Calculated properties

formula & space group & system & method & result \\
\hline
Au1 Cl4 K1 & No. 15 & same cell size and shape as RbAuCl$_{4}$ & r²SCAN & harmonic mean of the directional hole effective masses 2.931 m_e \\
Ta2Mo2CN3 & P3m1 & -0.5% uniaxial strain along [0001] & r²SCAN & unit-cell parameter a 2.914 angstrom; c-axis lattice parameter 11.48 angstrom; D$_{calc}$ 11.96 g/cm3; average nearest-neighbor distance ⟨d$_{NN}$⟩ 2.194 angstrom; shortest C–X distance (X in the first shell) 2.174 angstrom; d$_{max}$ from C to its first coordination shell 2.233 angstrom \\